Si dangling bond (backed by two C and one N) with added H near the interface of nitrided SiO2 on 4H-SiC(11-20), 0.7 Å into the 4H-SiC from interface 2; HSE (remark: one site in one model; a lower structure may be missing; this method missed its lab check); H binding energy at fixed charge state q = 0 (free-atom reference, positive = bound): 3.91 eV; H binding energy Eb (vs. free atom, positive = bound, EF at the 4H-SiC VBM): 2.50 eV; energy released on binding a free H atom with the Fermi level in the middle of the 4H-SiC band gap: 3.91 eV; H removal energy referenced to the free atom at EF = Ev + Eg of 4H-SiC (positive if bound): 3.54 eV
beta-Si₃N₄, C interstitial defect (Cᵢ), net spin 1 μB at charge -3 and 0 μB at charge -4, in a metastable form at charge -3; DD-r2SCAN (remark: one charge is never the lowest (negative U); the same atoms are lower as another defect; an unsure charge correction; such values missed their lab check); Franck–Condon relaxation energy in charge state -3 after a vertical transition from charge state -4: 1.37 eV; S (q = -3, from the q = -4 geometry): 20; effective phonon energy ħΩ in charge state -3, along the -3/-4 configuration coordinate: 64 meV; Franck–Condon relaxation energy in charge state -4 after a vertical transition from charge state -3: 1.68 eV; S (q = -4, from the q = -3 geometry): 20; effective phonon energy ħΩ in charge state -4, along the -3/-4 configuration coordinate: 80 meV
I⁺ elimination from MoCl₄I⁺ in vacuum to yield MoCl₄; ωB97M-V//ωB97X-D3(BJ) (remark: not checked against measurements; includes a large, rough spin-orbit shift; unsure, as CCSD(T) disagrees; a ground state's spin is unsure); fragmentation energy at 0 K: 1.44 eV
methyl-terminated amorphous SiO₂ with residual OH (2.8 Si-CH₃ and 1.4 OH per nm²), a model of SiOCH, reaction O-H* + BuCCH → O-(BuCCH·H)* (BuCCH = 1-hexyne), 1.45 nm² cell; HSE06-D3(BJ)//r2SCAN+rVV10 (remark: not checked against measurements; one patch of a glass that a learned potential made; the slab may have a lower form); energy change of reaction from isolated reactants to adsorbed products: -1.93 eV